Computed values

CH3C(CH3)CH3* → CH3C(CH2)CH3* + H* on Ru(0001) by rev-vdW-DF2 (remark: this method missed its lab check; the saddle is mainly another motion than the bond's breaking) → activation energy from the adsorbed reactant 0.37 eV
reaction MoCp(CO)* → Mo(CO)* + (Cp)* on Mo(110) by optB88-vdW//rev-vdW-DF2 (remark: the same calculation in rev-vdW-DF2 missed its lab check; close to its periodic image, so may depend on the cell's size) → activation energy from the adsorbed reactant 0.94 eV